Within r²SCAN+rVV10, an O atom (bonded to N, and to Cu of the surface) of intact adsorbed N2O on bare (100)-oriented copper surface (adsorbed at a surface density of 0.99 × 10¹⁴ per cm²) (remark: at best metastable, as a reacted form is lower) is found to have a bond length O-N of 1.32 Å, a bond length O-Cu (to the surface) of 1.93 Å and a height above the adsorbate-free surface's top heavy atom of 1.9 Å.